harmonic transition-state theory on r2SCAN+rVV10//rev-vdW-DF2 gives the reaction Al(CH3CH(CH2)CH3)2(Cp)* → Al(CH3CH(CH2)CH3)2* + (Cp)* on Al/Cu-terminated θ-CuAl2(101) (remark: the same calculation in rev-vdW-DF2 missed its lab check on barriers; only an estimate, as no saddle converged) a log10 of the forward rate constant in s⁻¹ (200 °C) of 9.1, a log10 of the forward rate constant in s⁻¹ (300 °C) of 9.8, a log10 of the forward rate constant in s⁻¹ (400 °C) of 10.2, a log10 of the backward rate constant in s⁻¹ (300 °C, per site at unit coverages) of 6.2 and a log10 of the reaction probability per collision from the gas (300 °C) of 0.0. HSE06 gives hydrogen at an interstitial site near the junction of orthorhombic-phase HfO2(100) and amorphous Al2O3 (distance to interface 1 = 0.2 Å, in a-Al2O3, CN(O) = 1 at q = +1, CN(Al) = 2 at q = -1) (remark: one site in one model; the H stays a proton, with its electrons on the stack's own atoms) a net spin moment (charge state 0) of 1 μB, a length of the H atom's shortest bond, to O (charge state 0) of 0.992 Å, an intrinsic atomic orbital (IAO) charge of the H atom (charge state 0) of 0.38 e and a largest Hirshfeld spin of one atom, on Hf (charge state 0) of 0.34 μB. PW6B95-D3(BJ)//ωB97X-D3(BJ) gives the gas-phase ligand exchange SiHI2CH3 + Al(CH3)3 → SiI2(CH3)2 + AlH(CH3)2 (remark: not checked against measurements) a reaction enthalpy at 298 K of -11.1 kJ/mol. PBEsol on r2SCAN geometries gives a zinc substitutional on platinum in cubic platinum dialuminide (Fm-3m) (element-rich limits at μi = μi(pure element) or where a vacancy formation energy reaches zero, other compounds neglected) (remark: not checked against measurements) a solution energy (Pt-rich, Zn from bulk Zn) of 2.39 eV and a solution energy (Al-rich, Zn from bulk Zn) of -0.21 eV. HSE06 gives a fluorine–nitrogen defect pair (F_{O}–N_{O}) in o-hafnia (Pca21) (charge -1, spin 1/2, on the O site with 3 Hf at a mean 2.10 Å and the O site with 4 Hf at a mean 2.18 Å, about C1 symmetry, nucleus: Hf with 7 O at 2.06 to 2.25 Å, 3.15 Å from the atom with the most spin) (remark: this charge is never the stable one; the electron may be partly the host's own) a net spin on the atom (in its Voronoi cell) of 0.227 electrons, a net s spin on the atom (in its PAW sphere) of 0.001 electrons, a net p spin on the atom (in its PAW sphere) of 0.004 electrons and a net d spin on the atom (in its PAW sphere) of 0.183 electrons. r2SCAN predicts that an O atom (bonded to 1 In and 2 Ga; 3.18 Å from the defect) at an O vacancy (charge +2; the missing O was bonded to 2 In and 1 Ga; nearest metals Ga at 2.1 Å, In at 2.5 Å, In at 2.7 Å, In at 3.1 Å and In at 3.2 Å) in a-InGaO (In:Ga = 3:1) (remark: not checked against measurements; a learned potential made the glass; without the cell's charged background, about 0.2 eV higher per unit of positive charge; with the core hole its sign may differ) has an initial-state O 1s binding-energy shift (relative to its element's mean in the defect-free film) of -0.03 eV and an initial-state O 1s binding-energy shift (relative to the same atom without the defect) of 0.12 eV. rev-vdW-DF2 gives Fe on B's site in free-standing monolayer h-BN a most stable charge with Fermi level in mid gap of 0.00 e. ωB97M-V/SMD//B3LYP-D4 gives the H3PO4-promoted hydrolytic cleavage of the Si(NH2)2-NH bond (Si–N) in cyclic Si(NH2)2NH(SiH2NH) (a cluster model for silicon nitride) in water (associative pathway, 3 additional explicit waters, etchant concentration 1 mol/L) (remark: this method missed its lab check) an electronic energy of the fourth transition state relative to the separated reactants (H transfer) of -130.6 kJ/mol, an electronic energy of the fourth intermediate relative to the separated reactants (adduct) of -161.3 kJ/mol, an electronic energy of the fifth transition state relative to the separated reactants (H transfer) of -151.3 kJ/mol and an electronic energy of the sixth intermediate relative to the separated reactants (adduct) of -160.8 kJ/mol.